Formula	Space group	Theory	Lowest optical-branch frequency at the BZ center (negative for an imaginary mode) [cm-1]
cubic CaCr$_{4}$MnSe$_{8}$	F$\bar{4}$3m	PBEsol	73.30